Calculations on the reaction C6H6N* + H* → aniline at a full inhibitor layer of aniline (bound by aniline + NH2* → C6H6N* + NH3; 3.8 per nm²) on aminated monoclinic HfO$_{2}$(001) with 3.8 × 10¹⁴ cm⁻² bridging NH$_{2}$ and 3.8 × 10¹⁴ cm⁻² bridging OH (1.06 nm² supercell) with optB88-vdW//r²SCAN+rVV10 (remark: r2SCAN+rVV10 missed its lab check on layers' densities and losses; the slab has a lower form) yield a ΔE‡ of 0.76 eV, an energy of reaction to the adsorbed products of -0.12 eV, a ΔE$_{r}$ (gaseous product desorbed) of 1.64 eV and a byproduct desorption energy, E$_{des}$ of 1.76 eV.

Calculations on the reaction Mo(cht)(CO)3 → C10H7MoO3* + H* (by C-H scission, on the surface's metal atoms; Mo(cht)(CO)3 = tricarbonyl(cycloheptatriene)molybdenum) at a full inhibitor layer of pyridine (bound by pyridine → C5H4N* + ½ H2; 4.5 per nm²) on clean TiN(100) (1.78 nm² supercell) with rev-vdW-DF2//r²SCAN+rVV10 (remark: not checked against measurements; other bonds change too) yield a reaction energy before product desorption, relative to the separated reactants of 1.28 eV.

Calculations on the reaction [C2H3O2]* + CoCp(CO)2 → [C2H3O2]Co(C5H5)(CO)* + CO (CoCp(CO)2 = dicarbonyl(cyclopentadienyl)cobalt) at a full inhibitor layer of acetic acid (bound by AcOH + OH* → C2H3O2* + H2O; 0.7 per nm²) on methylated a-SiO$_{2}$ (SiOCH model) with 2.8 Si-CH$_{3}$ and 1.4 OH per nm² (1.45 nm² supercell) with r²SCAN+rVV10 (remark: not checked against measurements; one patch of a glass that a learned potential made; the slab may have a lower form) yield an E$_{TS}$ relative to the separated reactants of 1.52 eV, a reaction barrier from the adsorbed state of 2.25 eV, a reaction energy before product desorption, relative to the separated reactants of 1.19 eV and a reaction energy between isolated reactants and isolated products of 1.44 eV.